crystal; space group; functional; remark; result
Cs3Sm2DySe6; C2/m; r²SCAN+rVV10 shifted to the HSE06 gap; 4f levels left out; "onset of direct absorption at 1 per μm 3.21 eV; calculated onset above band gap 0.66 eV; onset of direct absorption at 10 per μm 3.31 eV; direct absorption at 589 nm 0.00 per μm; efficiency of an ideal solar cell 0.5 μm thick by direct absorption 2.2 %"
LiTiO2; Fddd; r²SCAN+U shifted to the HSE06 gap; -; "calculated onset above band gap 0.65 eV; onset of direct absorption at 10 per μm 1.93 eV; direct absorption at 589 nm 19 per μm; efficiency of an ideal solar cell 0.5 μm thick by direct absorption 17.2 %"
La3Al2; Immm; r2SCAN; metallic, and in good metals electrons carry most of the heat; "bulk over shear modulus 1.75; longitudinal sound speed 3.93 km/s; transverse sound speed 2.24 km/s; mean sound speed 2.49 km/s; Debye temperature 240 K; minimum lattice thermal conductivity 0.49 W/(m K)"
Ti3PdO; Pm-3m; r2SCAN; -; "wavelength (dip in reflectance) 450 nm; reflectance (dip in reflectance) 40 %"